In2Al2NAs3 (R3m) was studied in DFT (PBEsol), where its formation energy equals -0.17 eV atom⁻¹.
Within DFT (r2SCAN), Na₂CeYSe₄ (sodium cerium yttrium selenide) (No. 12) (remark: doubtful: it includes the strain energy of another functional's geometry) is found to have a formation energy of -1.95 eV atom⁻¹.
the Co-Cu compound Co₃Cu (No. 187) was studied in DFT (PBE) (remark: doubtful: it includes the strain energy of another functional's geometry), where its formation energy equals 0.09 eV atom⁻¹.
TaNbO₅ (tantalum niobium oxide) (No. 10) was studied in DFT-LDA (remark: doubtful: it includes the strain energy of another functional's geometry), where its formation energy equals -3.11 eV atom⁻¹.
the Co-Cu compound CoCu (No. 10) was studied in DFT (PBEsol), where its formation energy equals 0.15 eV atom⁻¹.
Fe₂Ge₃ (iron germanide) (No. 116) was studied in DFT (r2SCAN), where its formation energy equals 0.13 eV atom⁻¹.
Within PET-OMAD-S (machine-learned potential), Ga4AsSb3 (Amm2) is found to have a formation energy of -0.15 eV atom⁻¹.
wurtzite zinc sulfide (No. 186) was studied in DFT (PBE) (remark: doubtful: it includes the strain energy of another functional's geometry), where its formation energy equals -0.86 eV atom⁻¹. When ZnS (β, F-43m) is measured, the formation enthalpy is -203 kJ/mol.
Ta₂HfN₃ (tantalum hafnium nitride) (No. 187) was studied in DFT (PBE), where its formation energy equals -1.04 eV atom⁻¹.
Within DFT-LDA, Pt₆SbAs (No. 107) (remark: doubtful: it includes the strain energy of another functional's geometry) is found to have a formation energy of -0.05 eV atom⁻¹.
Al₄PAs₂Sb (No. 8) was studied in DFT (PBEsol), where its formation energy equals -0.36 eV atom⁻¹.
CaF2-type nickel disilicide was studied in DFT (PBE), where its formation energy equals -0.35 eV atom⁻¹. In experiments on it, the formation enthalpy is -87 kJ/mol.
AgFeC₂O₆ (No. 148) was studied in revPBE (remark: not the ground state; doubtful: it includes the strain energy of another functional's geometry), where its formation energy equals -1.06 eV atom⁻¹.
Within DFT-LDA, ScGe2SbSe5 (P3m1) is found to have a formation energy of -0.64 eV atom⁻¹.
SiCO₄ (No. 65) was studied in PBE+D3(BJ), where its formation energy equals -0.91 eV atom⁻¹.
Within PBE+U, EuRu4P12 (Im-3) is found to have a formation energy of -0.63 eV atom⁻¹.
Within PET-OMat-S (machine-learned potential), Mn₂SbBi (No. 187) is found to have a formation energy of 0.09 eV atom⁻¹.
Within DFT (PBEsol), TiWO5 (I4mm) is found to have a formation energy of -2.43 eV atom⁻¹.
Within DFT (r2SCAN), YScAl2N4 (C2) (remark: doubtful: it includes the strain energy of another functional's geometry) is found to have a formation energy of -1.58 eV atom⁻¹.
Within DFT (PBEsol), Zr₄Cu₄HgGe (zirconium copper mercury germanide) (No. 65) is found to have a formation energy of -0.31 eV atom⁻¹.
WSbI (P-6m2) was studied in DFT-LDA (remark: doubtful: it includes the strain energy of another functional's geometry), where its formation energy equals 0.39 eV atom⁻¹.
MnFe2Pt2Pd7 (Pmm2) was studied in DFT (PBE), where its formation energy equals -0.17 eV atom⁻¹.
Within MACE-MPA-0 (machine-learned potential), Hg₈S₇Se (No. 156) is found to have a formation energy of -0.14 eV atom⁻¹.
Within DFT (PBE), GaScAl₂O₆ (gallium scandium aluminum oxide) (No. 121) (remark: doubtful: it includes the strain energy of another functional's geometry) is found to have a formation energy of -2.52 eV atom⁻¹.